Simulation summary

rhombohedral V3CN2 (space group #155) by r2SCAN meta-GGA -> density of states within about 0.2 eV of the Fermi energy 0.608 states/eV per atom
rhombohedral Cu6P3As (space group #166) by PET-OMat-S (machine-learned potential) -> C44 21.49 GPa